First-principles data

r2SCAN+rVV10 run on Cu3AsS4 (space group I-42m) finished: density of electronic states g(E) within roughly 0.4 eV on either side of the Fermi level = 0.168 states/eV per atom